First-principles data

Q: What does PBEsol on HSE06 geometries give for Ag on Ge's site in diamond-cubic Ge in Fd-3m (at the measured lattice, charge -2, spin 1/2, about Cs symmetry, nucleus: Ge with 4 Ge at 2.43 to 2.46 Å, 6.17 Å from the atom with the most spin) (remark: probably depends on the cell's size; sensitive to the k-mesh; the isotropic part lacks core polarization)?
A: The isotropic ⁷³Ge hyperfine coupling a is -4.64 MHz and the axial ⁷³Ge hyperfine coupling b (A∥ = a + 2b) is -0.80 MHz.

Q: What does PBEsol on HSE06 geometries give for the F-F pair (F_O–F_O) in alpha-quartz germanium dioxide (charge -1, spin 1/2, about C1 symmetry, nucleus: Ge with 3 O at 1.81 to 1.82 Å and 1 Ge at 2.67 Å, 2.67 Å from the atom with the most spin) (remark: this charge is never the stable one; the isotropic part lacks core polarization)?
A: The isotropic ⁷³Ge hyperfine coupling a is -566 MHz and the axial ⁷³Ge hyperfine coupling b (A∥ = a + 2b) is -7.44 MHz.